According to ωB97M-V//r²SCAN+rVV10 with a CCSD(T) cluster correction, the etch step (*O)2SiF(OH) + HF(g) + H2O(g) → (*O)SiF2(OH) + *OH + H2O(g) (HF breaking the Si-O back bond, with H2O as the proton's relay) on amorphous SiO2 surface with 4.1 OH nm⁻² (initial first coordination shell of one Si: F at 1.59 Å and O at 1.59, 1.61, 1.63 Å, in-plane cell area 1.45 nm²) (remark: not checked against measurements; one patch of a glass that a learned potential made; one site of one small amorphous model; the reference surface relaxed to a lower form; the surface is metastable, as it has a lower form) has a total co-adsorption energy of the two molecules in the initial state, negative for binding of -1.12 eV, a ΔE (separated reactants → separated products) of -0.34 eV and an energy of reaction from the isolated reactants to the adsorbed products, without desorption of -0.98 eV.